First-principles data

Task: estimate the PBEsol result for ZrNi5Ag2 [I4/mmm, no. 139].
Answer: reflectance at 589 nm 61.13 %, refractive index at 589 nm 2.784, extinction coefficient at 589 nm 3.786, refractive index at 193 nm 1.005 and extinction coefficient at 193 nm 1.909

Q: What does MVS give for K2CdSn [Cmcm, no. 63] (remark: doubtful: the gap is so narrow that the bands may be inverted)?
A: The electron effective mass is 0.58 m_e.

Q: What does r2SCAN give for MgCd2Sn2Te5 [R-3m, no. 166]?
A: The density of states within about 0.2 eV of the Fermi level is 0.089 states/eV per atom, the shear modulus (Hill average) is 23.38 GPa, the Young's modulus (Hill average) is 60.48 GPa, the elastic constant C11 is 80.16 GPa, the elastic constant C12 is 31.28 GPa and the elastic constant C13 is 35.06 GPa.

Task: estimate the TPSS result for SrLaGaO4 [I4mm].
Answer: hole mass (harmonic mean over directions) 2.475 m_e

Q: What does Stillinger-Weber (force field) give for ordered ZnTe0.25S0.25Se0.5 [Cm, no. 8]?
A: The volume is 24 Å³/atom.

Task: estimate the PBEsol result for CsYbF3 [Pm-3m, no. 221].
Answer: onset of strong absorption (10 per μm) 8.317 eV, reflectance at 589 nm 5.717 %, refractive index at 589 nm 1.629, extinction coefficient at 589 nm 0.000, refractive index at 193 nm 1.805 and extinction coefficient at 193 nm 0.000

Q: What does r2SCAN give for Ti3NbSi2 [Cmme]?
A: The formation energy is -0.7 eV/atom.

Task: estimate the rev-vdW-DF2 result for AuS2Cl [C2221, no. 20] (ε_[100] = -0.5%, uniaxial).
Answer: calculated smallest direct gap 0.990 eV

Task: estimate the HSE06 result for Re3Pd5 [Cmmm, no. 65].
Answer: density of states within about 0.4 eV of the Fermi level 0.848 states/eV per atom

Task: estimate the r2SCAN result for In2CS [I-42d] (+3% uniaxial strain along [110]).
Answer: volume 21 Å³/atom

Task: estimate the PBEsol+DMFT result for NbIrCu4 [F-43m].
Answer: calculated band gap 0.0 eV

Q: What does PBEsol give for ordered RbTe0.75Se0.25 [Pm, no. 6] (under biaxial strain of +1.5% in the (001) plane)?
A: The volume is 37 Å³/atom.

Task: estimate the r²SCAN+rVV10 result for AsSb2Se4 [R-3m, no. 166] (same cell size and shape as AsSb2Te4) (remark: doubtful: a control may not isolate what it is meant to, or may not be quite as described).
Answer: density of states within about 0.2 eV of the Fermi level 0.318 states/eV per atom

Q: What does PBEsol give for PdAu2In [P3m1] (-2.25% uniaxial strain along [11-20]) (remark: doubtful)?
A: The energy relative to the unstrained cell is -0.071 meV/atom.

Q: What does PBEsol give for Ag2GeS3 [P1, no. 1]?
A: The formation energy is -0.1 eV/atom.
In experiments on Ag2GeS3 (Cmc21), the formation enthalpy is -0.342 eV/atom (298 K, EMF).

Task: estimate the PBEsol result for Mn3Co3Ni4 [P3m1, no. 156].
Answer: formation energy 0.0 eV/atom